{"compound": "tetragonal Bi2TbO4Br", "space_group": "P4/mmm", "method": "DFT (r2SCAN)", "mean Bader basin volume (Tb) [Å³]": 13.4, "mean Bader basin volume (Bi) [Å³]": 20.2, "mean Bader basin volume (O) [Å³]": 13.3, "mean Bader basin volume (Br) [Å³]": 32.9}
{"compound": "Ba8FeNb6O24", "space_group": "C2/m", "method": "r2SCAN+U", "mean Bader basin volume (Ba) [Å³]": 21.7, "mean Bader basin volume (Fe) [Å³]": 9.3, "mean Bader basin volume (Nb) [Å³]": 9.1, "mean Bader basin volume (O) [Å³]": 13.2}